[DFT (r2SCAN)] tetragonal manganese mononitride: density of states within about 0.4 eV of the Fermi energy = 0.300 states/eV per atom, highest spin moment of any atom = 3.447 μ_B; vs experimental value: MnN (θ, tetragonally distorted rocksalt, I4/mmm): ordered moment 3.3 μB (for Mn, 298 K, neutron powder diffraction)
[HSE06+D3] ZrSnSSe₃ in P3m1, no. 156: computed band gap E_g = 1.34 eV